Computed values

Calculations on rhombohedral ZrMgBi2O6 (#146) with r2SCAN shifted to the HSE06 gap with spin–orbit coupling yield a refractive index perpendicular to the c axis at 589 nm of 2.44 and a refractive index along the c axis at 589 nm of 2.35.

With r2SCAN+rVV10, we obtain for rhombohedral VTa2Se4S2 (#160) a net magnetic moment μ of 0.29 μ_B/atom.